DFT results

Within PET-OMAD-S (machine-learned potential), a neutral Mg interstitial in RbMg4Bi3 (P4/mmm) (32-atom cell, from the pure elements) is found to have an E_f of 0.61 eV.